First-principles data

At the r2SCAN level, MoNbSi4 (space group P4/mmm) shows a total magnetic moment per atom of 0.00 μB per atom.
At the r2SCAN level, rhombohedral double perovskite TaBiBa2O6 shows a total magnetic moment per atom of 0.00 μB per atom.
According to r2SCAN, Na2Ba2O (space group Fd-3m) has a total magnetic moment per atom of 0.00 μB per atom.
At the r2SCAN level, In4HfPa2 (space group P4/mbm) (remark: the magnetic order is undecided) shows a total magnetic moment per atom of 0.00 μB per atom.
At the PBEsol level, Cu5NiY6Si6 (space group P-62m) shows a total magnetic moment per atom of 0.00 μB per atom.
According to r2SCAN, Na2CaTa2O7 (space group I4/mmm) has a total magnetic moment per atom of 0.00 μB per atom.
According to HSE06, MgGeSiO5 (space group C2/c) has a total magnetic moment per atom of 0.00 μB per atom.
At the r2SCAN+rVV10 level, AlScBr6 (space group P312) shows a total magnetic moment per atom of 0.00 μB per atom.